substitutional Si at the C site near the interface between SiO<sub>2</sub> and the polar faces of 4H-SiC, 0.4 Å from interface 2 toward the 4H-SiC bulk, C face (000-1) of 4H-SiC in contact with SiO<sub>2</sub>, Si-coordinated site, CN = 4 | TASK (remark: one site in one model; one charge is only metastable; the same calculation in HSE06 missed its lab check) | transition level above valence band of 4H-SiC (0/-1) 4.69 eV